Computed values

cubic manganese ditelluride (Pa-3), +3% biaxial strain parallel to (110) by revPBE => density of states within about 0.4 eV of the Fermi level 0.605 states/eV per atom, spin polarisation near the Fermi level -1.65 %, largest spin moment on one atom 3.626 μB; vs measured: unstrained MnTe2 (pyrite, Pa-3): ordered moment = 5 μB (for Mn)
tetragonal Pb2SnTiO6 (P4/mmm) by PBEsol => density 8.799 g/cm³, mean distance to the nearest neighbour 2.132 Å, lattice constant a 4.006 Å, lattice constant c 7.962 Å, mean distance from the Sn site to its 6 nearest neighbours 2.022 Å
ZrWTe8 (P422) by PBE => elastic constant C33 75.42 GPa, elastic constant C44 11.89 GPa
Pr2Mn3C6 (Cmmm) by PBE => lattice constant a 7.830 Å, lattice constant b 8.760 Å, lattice constant c 3.495 Å